DFT results

- bixbyite In2O3 in Ia-3, interstitial N, net spin 1 μB at charge +4 and 0 μB at charge +3, in a metastable form at charge +3: HISS (remark: the same atoms are lower as another defect) generalised configuration coordinate offset ΔQ between the +4 and +3 charge states 3.31 amu^½ Å, peak atomic displacement for the +4/+3 charge-state pair 0.28 Å
- alpha-Al2O3 in R-3c, interstitial Ag, net spin 0 μB at charge +1 and 1 μB at charge 0: HSE (remark: the same atoms are lower as another defect; one charge is never the lowest (negative U)) generalised configuration coordinate offset ΔQ between the +1 and 0 charge states 3.95 amu^½ Å, peak atomic displacement for the +1/0 charge-state pair 0.30 Å
- In replacing Hf near the interface of an amorphous HfO₂ layer on amorphous In₂O₃, site in the amorphous HfO₂ film, 5.4 Å off interface 1, CN = 7 (O): HSE (remark: one site in one model; a metastable level; includes a wider rearrangement of the stack; involves a charge at which the stack's own anions bond to each other; this method missed its lab check; includes rebonding) mass-weighted structural difference between the equilibrium geometries in charge states +1 and 0 22.5 amu^½ Å
- wurtzite AlN in P63mc, C on N's site next to a vacancy of Al, net spin 0 μB at charge 0 and 1 μB at charge -1, in a metastable form at charge 0: r²SCAN (remark: one charge is never the lowest (negative U); the same atoms are lower as another defect; a lower electronic state was found) generalised configuration coordinate offset ΔQ between the 0 and -1 charge states 0.69 amu^½ Å, peak atomic displacement for the 0/-1 charge-state pair 0.06 Å
- baddeleyite (ZrO₂), substitutional Tc on the Zr site (Tc(Zr)), total magnetic moment 2 μB for q = -1 and 1 μB for q = -2: HISS (remark: the spin is unsure) generalised configuration coordinate offset ΔQ between the -1 and -2 charge states 1.43 amu^½ Å, peak atomic displacement for the -1/-2 charge-state pair 0.11 Å
- Al replacing Hf near the interface of an amorphous HfO₂ layer on amorphous Al₂O₃, site in the amorphous HfO₂ film, 1.1 Å off interface 2, CN = 6 (O): HSE (remark: one site in one model; a metastable level; includes a wider rearrangement of the stack; involves a charge at which the stack's own anions bond to each other; not converged with the cell's size; this method missed its lab check; includes rebonding) mass-weighted structural difference between the equilibrium geometries in charge states +1 and 0 16.8 amu^½ Å
- wurtzite GaN in P63mc, Ca on Ga's site next to Cd on Ga's site, net spin 1 μB at charge +1 and 0 μB at charge 0: HSE (remark: the spin is unsure; may be a broken-symmetry spin state) generalised configuration coordinate offset ΔQ between the +1 and 0 charge states 1.22 amu^½ Å, peak atomic displacement for the +1/0 charge-state pair 0.05 Å
- ordered Hf₀.₅Zr₀.₅O₂ in Pc, #7, Si-vacancy pair (Si(Hf)–v(O)), O site, 2 Hf + 1 Zr neighbours at a mean 2.11 Å, net moment 0 μB at charge 0 and 1 μB at charge -1, metastable form at charge 0: HSE generalised configuration coordinate offset ΔQ between the 0 and -1 charge states 4.56 amu^½ Å, peak atomic displacement for the 0/-1 charge-state pair 0.62 Å
- O_i point defect near the interface of a-Al₂O₃ on a-SiO₂, 0.1 Å from interface 2 in a-SiO₂, coordinated by 1 Al and 1 O in the +1 charge state and by 3 Al in the -2 charge state: HSE (remark: one site in one model; a metastable level; this method missed its lab check; includes rebonding) mass-weighted structural difference between the equilibrium geometries in charge states 0 and -1 10.8 amu^½ Å
- Sn replacing Zn near the interface of an amorphous Al₂O₃ layer on amorphous InGaZn₄O₇, site in the amorphous InGaZn₄O₇ film, 2.7 Å off interface 2, CN = 4 (O): HSE (remark: one site in one model; the glass itself may hold the carrier; not converged with the cell's size; this method missed its lab check; includes rebonding) mass-weighted structural difference between the equilibrium geometries in charge states +2 and 0 21.1 amu^½ Å
- zinc blende GaP in F4̄3m, #216, substitutional Co on the Ga site (Co(Ga)), total magnetic moment 2 μB for q = 0 and 3 μB for q = -1: HSE (remark: depends on the cell's size) generalised configuration coordinate offset ΔQ between the 0 and -1 charge states 0.83 amu^½ Å, peak atomic displacement for the 0/-1 charge-state pair 0.03 Å
- near-interface interstitial H atom in the pseudomorphic In₀.₅Ga₀.₅As-on-InP(001) stack, depth 1.1 Å in InP from interface 1, P-bonded (1) at charge +1, In-bonded (2) at charge -1: HSE (remark: one site in one model; one charge is only metastable; its depth differs with its charge; this method missed its lab check; includes rebonding) mass-weighted structural difference between the equilibrium geometries in charge states +1 and -1 11.4 amu^½ Å
- 4H-SiC in P6₃mc, #186, Mg-Si pair (Mg(Si)–Si(C)), Si at the h site, C at the k site, total moment 2 μB for q = +2 and 1 μB for q = +1, metastable geometry for q = +2: HSE (remark: it has rearranged away from the named sites; one charge is never the lowest (negative U)) generalised configuration coordinate offset ΔQ between the +2 and +1 charge states 2.32 amu^½ Å, peak atomic displacement for the +2/+1 charge-state pair 0.31 Å
- vacant O site near the boundary between non-crystalline Y₂O₃ and non-crystalline SiO₂, site in the amorphous Y₂O₃ film, 2.7 Å off interface 1, CN = 4 (Y): HSE (remark: one site in one model; the defect moves or rebonds away from this site; a lower structure may be missing; this method missed its lab check; includes rebonding) mass-weighted structural difference between the equilibrium geometries in charge states +2 and 0 18.2 amu^½ Å
- m-HfO₂, Sn-Ta pair (Sn(Hf)–Ta(Hf)), total magnetic moment 1 μB for q = -2 and 2 μB for q = -3: HISS (remark: the pair isn't bound at some charges) generalised configuration coordinate offset ΔQ between the -2 and -3 charge states 1.61 amu^½ Å, peak atomic displacement for the -2/-3 charge-state pair 0.09 Å
- c-BAs, substitutional Cr on the B site (Cr(B)), total magnetic moment 3 μB for q = 0 and 4 μB for q = -1: r²SCAN generalised configuration coordinate offset ΔQ between the 0 and -1 charge states 2.33 amu^½ Å, peak atomic displacement for the 0/-1 charge-state pair 0.17 Å